compound & symmetry & method & off-diagonal fraction κ$_{OD}$/κ$_L$ at 300 K (BTE, r2SCAN) [%] & κ$_L$,max/κ$_L$,min (r2SCAN, 300 K) & κ$_{lat}$ along the lowest-conductivity axis (T = 300 K, r²SCAN) [W m⁻¹ K⁻¹] & mean phonon Γ/ω (r2SCAN, 300 K) [%] & r2SCAN BTE lattice thermal conductivity at 300 K, averaged over x, y and z [W m⁻¹ K⁻¹] \\
\hline
zinc hafnium oxide Zn$_3$Hf$_2$O$_7$ & Cmc2$_1$ & Boltzmann equation in r2SCAN & 17.26 & 1.05 & 3.24 & 3.0 & 3.35 \\